SevenNet-l3i5 (machine-learned potential) gives Cu5Rh3 (space group #65) a Debye temperature from elastic wave velocities of 290.8 K.
BEEF-vdW gives Fe5Ge3RuTi3 (space group #44) a Debye temperature from elastic wave velocities of 553.8 K.
r²SCAN predicts that LuSi4Y3 (space group #8) has a Debye temperature from elastic wave velocities of 418.1 K.
PBEsol predicts that Bi2FeHfO6 (space group #14) has a Debye temperature from elastic wave velocities of 331.5 K.